Computed values

When the 180° domain wall on the (21-30) plane in wurtzite AgI (an IDB* with a kink every 2½ cells, whose step moves those kinks, at +3% biaxial strain across the polar axis) is calculated with LDA on r2SCAN+rVV10 geometries (remark: not checked against measurements; the functionals may have ended in unlike forms of the wall), the σ_DW is 29.1 mJ/m².
When the 180° polarization domain wall on the (010) plane of orthorhombic HfO₂ (space group No. 29, Pca2_1) (with the tetragonal pattern reversed and the polar layers in register, which is locally Pbca, at +2% biaxial strain across the polar axis) is calculated with LDA on r2SCAN+rVV10 geometries (remark: not checked against measurements), the σ_DW is -4.2 mJ/m².